Simulation summary

| formula | symmetry | functional | volume [Å³/atom] |
|---|---|---|---|
| La1 Zn11 | I4<sub>1</sub>/amd, #141 | r2SCAN | 15.7 |